rev-vdW-DF2 predicts that a freestanding sheet of Ga2SeS (C2/m) (1 layer) has an electron band mass of 0.18 m_e. LDA gives Cs4Sb3As2P (Cm) an electron band mass of 0.64 m_e. mBJ gives SnCSi22 (P1) an electron band mass of 0.31 m_e. PBE predicts that Y3NbO7 (Cmcm) (remark: doubtful) has an electron band mass of 1.02 m_e. LAK predicts that InGaAlN3 (Cm) has an electron band mass of 0.20 m_e. PBEsol gives a freestanding sheet of HfPt2S6 (P-31m) (2 layers) an electron band mass of 0.90 m_e. r2SCAN gives SrCa3Zn2N4 (Amm2) an electron band mass of 1.26 m_e. r2SCAN+rVV10 gives a freestanding sheet of gold(I) iodide (P42/ncm) (1 layer) an electron band mass of 1.22 m_e.